{"compound": "Al-P co-doped m-HfO2 (P21/c), 3.12 cat% Al and 3.12 cat% P", "system": "zero stress, one Hf30AlPO64 special quasirandom structure (SQS)", "method": "HSE06 on r2SCAN+rVV10 geometries", "remark": "not checked against measurements; a more distorted form of the stress-free polar phase is lower", "ΔE relative to the polar Pca2_1 phase [meV per formula unit]": -71.0}
{"compound": "tetragonal P42/nmc HfO2 with Eu substituting 18.8% of the cation sites and charge-compensating vacancies on 4.69% of the O sites", "system": "zero stress, one Hf26Eu6O61 special quasirandom structure (SQS)", "method": "LDA", "remark": "the same calculation in r2SCAN+rVV10 missed its lab check; the polar phase is strongly distorted; a more distorted form of the stress-free polar phase is lower; the tetragonal cell is distorted, and is tetragonal only on average; nearer to cubic than to tetragonal", "ΔE relative to the polar Pca2_1 phase [meV per formula unit]": -106.2}
{"compound": "Y-V co-doped m-ZrO2 (P21/c), 9.38 cat% Y and 9.38 cat% V", "system": "zero stress, one Zr26Y3V3O64 special quasirandom structure (SQS)", "method": "HSE06 on r2SCAN+rVV10 geometries", "remark": "not checked against measurements; the polar phase is strongly distorted", "ΔE relative to the polar Pca2_1 phase [meV per formula unit]": -27.1}
{"compound": "tetragonal P42/nmc Hf0.25Zr0.75O2 with Al substituting 6.25% of the cation sites and charge-compensating vacancies on 1.56% of the O sites", "system": "zero stress, one Zr23Hf7Al2O63 special quasirandom structure (SQS)", "method": "r2SCAN+rVV10", "remark": "this method missed its lab check", "ΔE relative to the polar Pca2_1 phase [meV per formula unit]": 5.1}
{"compound": "antipolar orthorhombic Hf0.5Zr0.5O2 (Pbca) with 3.12 cat.% La, 3.12 cat.% Gd and charge-compensating oxygen vacancies (1.56% of O sites)", "system": "zero stress, one Hf15Zr15LaGdO63 special quasirandom structure (SQS)", "method": "r2SCAN+rVV10", "remark": "not checked against measurements", "ΔE relative to the polar Pca2_1 phase [meV per formula unit]": -14.6}
{"compound": "antipolar orthorhombic (Pbca) Hf0.75Zr0.25O2 doped with 6.25 cat.% La, charge-compensated by oxygen vacancies on 1.56% of the O sites", "system": "zero stress, one Hf23Zr7La2O63 special quasirandom structure (SQS)", "method": "r2SCAN+rVV10", "remark": "not checked against measurements", "ΔE relative to the polar Pca2_1 phase [meV per formula unit]": -10.8}
{"compound": "Sr-W co-doped m-Hf0.5Zr0.5O2 (P21/c), 6.25 cat% Sr and 6.25 cat% W", "system": "zero stress, one Hf14Zr14Sr2W2O64 special quasirandom structure (SQS)", "method": "PBEsol", "remark": "not checked against measurements", "ΔE relative to the polar Pca2_1 phase [meV per formula unit]": -37.1}
{"compound": "antipolar orthorhombic ZrO2 (Pbca) with 6.25% of the cations replaced by Ta and 3.12% of the anions by N", "system": "zero stress, one Zr30Ta2O62N2 special quasirandom structure (SQS)", "method": "r²SCAN", "remark": "not checked against measurements", "ΔE relative to the polar Pca2_1 phase [meV per formula unit]": -7.3}
{"compound": "antipolar orthorhombic (Pbca) Hf0.75Zr0.25O2 doped with 12.5 cat.% Gd, charge-compensated by oxygen vacancies on 3.12% of the O sites", "system": "zero stress, one Hf21Zr7Gd4O62 special quasirandom structure (SQS)", "method": "HSE06 on r2SCAN+rVV10 geometries", "remark": "not checked against measurements", "ΔE relative to the polar Pca2_1 phase [meV per formula unit]": 1.3}
{"compound": "Hf0.5Zr0.5O2:La,Cl (P21/c monoclinic) with 6.25% cation-site La and 3.12% anion-site Cl", "system": "zero stress, one Hf15Zr15La2O62Cl2 special quasirandom structure (SQS)", "method": "PBEsol", "remark": "not checked against measurements", "ΔE relative to the polar Pca2_1 phase [meV per formula unit]": -49.5}
{"compound": "antipolar orthorhombic (Pbca) Hf0.75Zr0.25O2 doped with 6.25 cat.% Gd, charge-compensated by oxygen vacancies on 1.56% of the O sites", "system": "zero stress, one Hf23Zr7Gd2O63 special quasirandom structure (SQS)", "method": "r2SCAN+rVV10", "remark": "not checked against measurements", "ΔE relative to the polar Pca2_1 phase [meV per formula unit]": -14.4}
{"compound": "tetragonal P42/nmc HfO2 with Tm substituting 6.25% of the cation sites and charge-compensating vacancies on 1.56% of the O sites", "system": "zero stress, one Hf30Tm2O63 special quasirandom structure (SQS)", "method": "PBEsol", "remark": "the same calculation in r2SCAN+rVV10 missed its lab check", "ΔE relative to the polar Pca2_1 phase [meV per formula unit]": 39.2}
{"compound": "tetragonal (P42/nmc) HfO2 with La on 6.25% of the cation sites and H on 3.12% of the anion sites", "system": "stress-free, one quasi-random Hf30La2O62H2 cell", "method": "HSE06 on r2SCAN+rVV10 geometries", "remark": "the same calculation in r2SCAN+rVV10 missed its lab check; the tetragonal cell is distorted, and is tetragonal only on average", "ΔE relative to the polar Pca2_1 phase [meV per formula unit]": 57.6}
{"compound": "tetragonal (P42/nmc) HfO2 co-doped with 12.5 at.% Al and 6.25 at.% W (cation basis)", "system": "zero stress, one Hf26Al4W2O64 special quasirandom structure (SQS)", "method": "HSE06 on r2SCAN+rVV10 geometries", "remark": "the same calculation in r2SCAN+rVV10 missed its lab check; the tetragonal cell is distorted, and is tetragonal only on average", "ΔE relative to the polar Pca2_1 phase [meV per formula unit]": -43.7}
{"compound": "tetragonal (P42/nmc) Hf0.5Zr0.5O2 with Eu on 18.8% of the cation sites and compensating vacancies on 4.69% of the O sites", "system": "stress-free, one quasi-random Hf13Zr13Eu6O61 cell", "method": "PBEsol", "remark": "the same calculation in r2SCAN+rVV10 missed its lab check; the polar phase is strongly distorted; a more distorted form of the stress-free polar phase is lower; the tetragonal cell is distorted, and is tetragonal only on average; nearer to cubic than to tetragonal", "ΔE relative to the polar Pca2_1 phase [meV per formula unit]": -79.5}
{"compound": "tetragonal (P42/nmc) Hf0.5Zr0.5O2 with La on 6.25% of the cation sites, compensating vacancies on 1.56% of the O sites and uncompensated vacancies on 3.12% of the O sites", "system": "stress-free, one quasi-random Hf15Zr15La2O61 cell", "method": "LDA", "remark": "the same calculation in r2SCAN+rVV10 missed its lab check; the tetragonal cell is distorted, and is tetragonal only on average", "ΔE relative to the polar Pca2_1 phase [meV per formula unit]": 2.0}
{"compound": "antipolar orthorhombic (Pbca) Hf0.25Zr0.75O2 doped with 3.12 cat.% Ba, charge-compensated by oxygen vacancies on 1.56% of the O sites", "system": "zero stress, one Zr24Hf7BaO63 special quasirandom structure (SQS)", "method": "HSE06 on r2SCAN+rVV10 geometries", "remark": "not checked against measurements", "ΔE relative to the polar Pca2_1 phase [meV per formula unit]": -10.4}
{"compound": "vacancy-compensated Al-doped Hf0.75Zr0.25O2 (monoclinic, P21/c) with 6.25% Al on cation sites and 1.56% vacancies on O sites", "system": "zero stress, one Hf23Zr7Al2O63 special quasirandom structure (SQS)", "method": "r²SCAN", "remark": "not checked against measurements", "ΔE relative to the polar Pca2_1 phase [meV per formula unit]": -55.4}
{"compound": "non-polar orthorhombic (Pbcn) HfO2 with Sr on 6.25% of the cation sites and Nb on 12.5% of the cation sites", "system": "stress-free, one quasi-random Hf26Nb4Sr2O64 cell", "method": "PBEsol", "remark": "not checked against measurements", "ΔE relative to the polar Pca2_1 phase [meV per formula unit]": 26.2}
{"compound": "Ge-Ce co-doped m-Hf0.5Zr0.5O2 (P21/c), 3.12 cat% Ge and 3.12 cat% Ce", "system": "zero stress, one Hf15Zr15GeCeO64 special quasirandom structure (SQS)", "method": "PBEsol", "remark": "not checked against measurements", "ΔE relative to the polar Pca2_1 phase [meV per formula unit]": -45.9}
{"compound": "antipolar o-HfO2 (Pbca) with 9.38% of cation sites occupied by La and 9.38% by V", "system": "zero stress, one Hf26La3V3O64 special quasirandom structure (SQS)", "method": "r2SCAN+rVV10", "remark": "not checked against measurements; the polar phase is strongly distorted", "ΔE relative to the polar Pca2_1 phase [meV per formula unit]": 24.2}
{"compound": "tetragonal (P42/nmc) HfO2 co-doped with 12.5 at.% Sc and 6.25 at.% Mo (cation basis)", "system": "zero stress, one Hf26Sc4Mo2O64 special quasirandom structure (SQS)", "method": "LDA", "remark": "the same calculation in r2SCAN+rVV10 missed its lab check; the tetragonal cell is distorted, and is tetragonal only on average", "ΔE relative to the polar Pca2_1 phase [meV per formula unit]": 21.9}
{"compound": "monoclinic (P21/c) Hf0.5Zr0.5O2 with Tm on 18.8% of the cation sites and compensating vacancies on 4.69% of the O sites", "system": "stress-free, one quasi-random Hf13Zr13Tm6O61 cell", "method": "HSE06 on r2SCAN+rVV10 geometries", "remark": "not checked against measurements; the polar phase is strongly distorted", "ΔE relative to the polar Pca2_1 phase [meV per formula unit]": -37.7}
{"compound": "tetragonal (P42/nmc) Hf0.75Zr0.25O2 with Si on 6.25% of the cation sites", "system": "stress-free, one quasi-random Hf23Zr7Si2O64 cell", "method": "r2SCAN+rVV10", "remark": "this method missed its lab check; the tetragonal cell is distorted, and is tetragonal only on average", "ΔE relative to the polar Pca2_1 phase [meV per formula unit]": -20.4}